Simulation summary

We ran r²SCAN on Ti2VPt [Ama2] and found that its a-axis lattice constant is 4.965 Å, its unit-cell edge length b is 6.964 Å, its unit-cell parameter c is 6.963 Å, its mass per unit volume is 9.431 g/cm3 and its mean nearest-neighbour distance is 2.528 Å.
We ran r2SCAN+D3(BJ) on GaAs5Se6Te3 [P3m1, #156] (+1.5% biaxial strain in the (0001) plane) and found that its a-axis lattice constant is 3.916 Å, its unit-cell parameter c is 27.75 Å, its mass per unit volume is 5.862 g/cm3, its mean nearest-neighbour distance is 2.699 Å, its minimum first-shell distance around Te is 2.937 Å and its longest Te–X distance (X = first-shell neighbor) is 2.963 Å.
We ran r²SCAN on HfNbCGe [P-3m1] (-2.4% biaxial strain in the (11-20) plane) and found that its a-axis lattice constant is 3.229 Å, its unit-cell parameter c is 12.70 Å, its mass per unit volume is 10.09 g/cm3, its mean nearest-neighbour distance is 2.325 Å, its minimum first-shell distance around Ge is 2.702 Å and its longest Ge–X distance (X = first-shell neighbor) is 2.771 Å.
When KAlSe2 [I4/mcm, #140] (-2.4% biaxial strain in the (001) plane) is calculated with HSE, the a-axis lattice constant is 7.925 Å, the unit-cell parameter c is 6.468 Å, the mass per unit volume is 3.663 g/cm3, the mean nearest-neighbour distance is 2.617 Å, the minimum first-shell distance around K is 3.234 Å and the longest K–X distance (X = first-shell neighbor) is 3.390 Å.